Bi₂S₂Se (space group Pnma) was studied in PET-OMat-S (machine-learned potential) (remark: doubtful: the cell and its end members may not have kept one structure), where its alloy formation enthalpy from the Pnma parent compounds Bi₂Se₃ and Bi₂S₃ equals 1.763 meV/atom.